Calculated properties

| Compound | Symmetry | Case | Method | Remark | Result |
|---|---|---|---|---|---|
| gaseous ReBr2 | - | name: rhenium dibromide | ωB97M-V//ωB97X-D3(BJ) | - | rhenium 6s content of the orbital containing the added electron in the relaxed negative ion 52 %; rhenium 5d content of the orbital containing the added electron in the relaxed negative ion 46 %; rms radius of the anion orbital holding the extra electron after geometry relaxation 1.8 angstrom |
| 3R-MoS2 | R3m | Sn on Mo's site, with the pure elements as reservoirs | HSE06 | a hybrid suits this metal reservoir poorly; not checked against measurements | defect formation energy E^f for a mid-gap Fermi level 5.15 eV; most stable charge state with the Fermi level at midgap -1 e; charge-state 0 formation energy (EF at the VB maximum) 5.58 eV; charge-state -1 formation energy (EF at the VB maximum) 5.82 eV; charge-state -2 formation energy (EF at the VB maximum) 6.59 eV |
| clean (-111)-oriented monoclinic HfO2 surface | - | C atom (in C2H5S; bonded to 2 H, C and S) of reacted EtSH (split into C2H5S (on Hf) and H (on O)), at a coverage of 0.76/nm² | r2SCAN+rVV10 | other products may be lower | carbon–hydrogen bond length 1.09 angstrom; C–C bond length 1.52 angstrom; carbon–sulfur bond length 1.83 angstrom; height z (z = 0 at the top heavy atom of the adsorbate-free surface) 2.3 angstrom |
| Ru(0001) with one hcp-bound O atom per four top-layer Ru atoms (2×2 periodicity) | - | C atom (bonded to 2 H and 2 C; one of 2 alike) of intact adsorbed Ru(EtCp)2, at a coverage of 0.99/nm² | PBEsol ΔSCF on r2SCAN+rVV10 geometries | not checked against measurements | core-level C 1s binding-energy shift (relative to C bonded to 2 H and 2 C in gaseous Ru(EtCp)2, after adding the adsorbate-free surface's work function) -0.31 eV |
| interstitial metal atom, Ir, in a-SiN:H with hydrogen concentration of 20 at.% | - | defect charge -1, EF at mid-gap, mean over cells (lowest-energy site in each) | HSE06 on r2SCAN geometries | not checked against measurements; the glass is a bond-switching model | solution energy (atomic Ir reference) -5.28 eV |
| bixbyite Y2O3 | - | missing O atom neighboring a Cl-on-O substitution, lowest-energy state along the hop path | HSE06 | a rival form or path lies close; not checked against measurements | lowest of the three principal elastic dipole components, charge +3, Fermi level pinned to the VBM (positive = lattice dilation) 6.4 eV; middle eigenvalue of the elastic dipole tensor, charge state +3, EF at the valence band maximum (positive for lattice expansion) 15.2 eV; elastic dipole tensor, max. principal value (q = +3, EF at VBM, > 0 for expansion) 17.7 eV |
| β-Ga2O3 | C2/m | Er-on-Ga substitution, Ga(oct) site, charge state 0, [defect] = 1 × 10²⁰ cm⁻³ | PBEsol (partly with r2SCAN force constants) + T-matrix and Boltzmann transport | the same calculation in r2SCAN missed its lab check; the longest shear waves are probably too slow | mean rate of pure mass-difference scattering of phonons by defects at 1 THz 0.21 ns⁻¹ |
| Hf3As2 | Pnma | r2SCAN structure, axes b < c < a | r2SCAN + Boltzmann transport with a constant mean free path | not checked against measurements | transverse orbital magnetoresistance ratio averaged over three axes for field times mean free path of 100 T nm 2.8 %; transverse orbital magnetoresistance ratio averaged over three axes for field times mean free path of 1000 T nm 53 %; longitudinal orbital magnetoresistance Δρ/ρ at Bℓ = 100 T nm, averaged over three axes 1.3 %; longitudinal orbital magnetoresistance Δρ/ρ at Bℓ = 1000 T nm, averaged over three axes 19 % |
| H2O2 adsorbed on the bare (111) facet of Ir | - | coverage 0.98 per nm², reacted: split into OH2 (on Ir) and O (on Ir), 1 O-O and 1 O-H bonds opened and 1 O-H bond formed | rev-vdW-DF2 | the same calculation in r2SCAN+rVV10 missed its lab check; other products may be lower | adsorption energy with surface reaction, referenced to the gas-phase molecule (exothermic negative) -3.28 eV |
| bare MgO(100) surface | - | Si atom (bonded to 3 C and Cl) of intact adsorbed SiMe3Cl, at a coverage of 0.71/nm² | r2SCAN on r2SCAN+rVV10 geometries | at best metastable, as a reacted form is lower | ground-state Bader charge of Si 2.81 e; Bader charge of Si with the core hole (hole charge included) 1.88 e; gain in QTAIM electron population of the adsorbate due to the core hole (exaggerates the charge transfer) 0.09 |
| an adlayer of NO on Co/Si-terminated CoSi2(110) | - | 1.21 nm² cell | harmonic free energies on RPBE//rev-vdW-DF2 | not checked against measurements; rough, and ignores reactions | equilibrium areal density of the adsorbate at 200 °C and a NO pressure of 10 Pa 6.6 per nm²; equilibrium areal density of the adsorbate at 300 °C and a NO pressure of 10 Pa 6.6 per nm²; equilibrium areal density of the adsorbate at 400 °C and a NO pressure of 10 Pa 3.3 per nm² |
| InGaZnO4 with an amorphous structure | - | O atom (bonded to 2 In, 1 Ga and 1 Zn; 3.34 Å from the defect) at interstitial H (charge -1; as a hydroxyl; nearest metals Zn at 2.3 Å, Ga at 2.4 Å, Zn at 2.6 Å, Ga at 2.7 Å and Zn at 2.7 Å) | LAK on r2SCAN geometries | such values missed their lab check; a learned potential made the glass; the structure isn't a minimum in HSE06; it may ionize in a larger cell; metals trap two of the electrons, and in HSE06 such forms are almost never as stable as charge +1; includes a lasting rearrangement of the glass | C_Q (e²qQ/h) of ¹⁷O 3.54 MHz |
| AuGa2 | Fm-3m | (001) top surface, current along [110], single crystal with fully diffuse surfaces | r2SCAN + a Boltzmann size-effect model | not checked against measurements; its bulk resistivity comes from a calculation that missed its lab check | ρ_film (5 nm, 295 K) 19.7 micro-ohm cm; ρ_film (10 nm, 295 K) 15.4 micro-ohm cm; ρ_film (20 nm, 295 K) 12.8 micro-ohm cm |
| amorphous Al2O3 with 7.2 OH groups/nm² | - | C atom (in a molecule with no bond to the surface; bonded to 3 H and Si; C-Si 1.84 Å) of intact adsorbed SiMe3Cl, at a coverage of 0.90/nm² | r2SCAN ΔSCF on r2SCAN+rVV10 geometries | not checked against measurements; one small patch, and a learned potential made the glass; the surface is metastable, as it has a lower form; at best metastable, as a reacted form is lower | C 1s core-electron binding energy shift (ΔCEBE) from the C site with 3 H and one Si as bonded neighbours in an isolated SiMe3Cl molecule -1.59 eV; initial-state part of the C 1s shift (relative to C bonded to 3 H and Si in gaseous SiMe3Cl) -0.47 eV; final-state (screening) part of the C 1s shift (relative to C bonded to 3 H and Si in gaseous SiMe3Cl) -1.12 eV |
| dissociation of adsorbed BHCl2 into adsorbed BCl2 and H on Co(0001) | - | - | optB88-vdW//rev-vdW-DF2 | not checked against measurements | reaction energy E_rxn, non-interacting separate adsorbates 0.16 eV |
| H-terminated Ge(100)-(2×1) (one H per dimer atom) | - | etch step (*Ge)2(*GeH)GeF + H2O(g) → (*Ge)2GeF(OH) + *GeH2 (H2O breaking the Ge-Ge dimer bond), A_cell = 1.28 nm² | transition-state theory on RPBE//r2SCAN+rVV10 | r2SCAN+rVV10 missed its lab check on barriers | base-10 logarithm of the reaction rate in s⁻¹ per unoccupied site, starting from the gaseous reactant at 1 Torr and 25 °C -17.0; base-10 logarithm of the reaction rate in s⁻¹ per unoccupied site, starting from the gaseous reactant at 1 Torr and 250 °C -8.7; base-10 logarithm of the reaction rate in s⁻¹ per unoccupied site, starting from the gaseous reactant at 1 Torr and 600 °C -4.1 |